{"compound": "amorphous Al2O3 with 7.2 OH per nm²", "system": "reaction O-H* + MoCl5 → O-MoCl4* + HCl at a full inhibitor layer of 1,2-ethanedithiol (bound by ethanedithiol + OH* → C2H5S2* + H2O; 2.7 per nm²), 1.11 nm² cell, gas at 10 Pa", "method": "transition-state theory on rev-vdW-DF2//r²SCAN+rVV10", "remark": "not checked against measurements; an unconfirmed saddle; one patch of a glass that a learned potential made; the separated products may be too high; the slab has a lower form; with estimated vibrations", "log10 of the net rate per site in s⁻¹ at 250 °C, ignoring competing reactions": -8.2, "log10 of the net rate per site in s⁻¹ at 400 °C, ignoring competing reactions": -6.9, "log10 of the net rate per site in s⁻¹ at 550 °C, ignoring competing reactions": -6.0}
{"compound": "bare amorphous HfO2", "system": "reaction [C6H5N]H* + Ru(EtCp)2 → [C6H5N]Ru(EtCp)* + EtCpH (Ru(EtCp)2 = bis(ethylcyclopentadienyl)ruthenium) at a full inhibitor layer of aniline (bound by aniline → C6H6N* + H*; 1.7 per nm²), 1.19 nm² cell, gas at 10 Pa", "method": "transition-state theory on HSE06-D3(BJ)//r²SCAN+rVV10", "remark": "not checked against measurements; crowded by its periodic images; one patch of a glass that a learned potential made; with estimated vibrations", "log10 of the net rate per site in s⁻¹ at 150 °C, ignoring competing reactions": -28.8, "log10 of the net rate per site in s⁻¹ at 250 °C, ignoring competing reactions": -23.4, "log10 of the net rate per site in s⁻¹ at 350 °C, ignoring competing reactions": -19.7}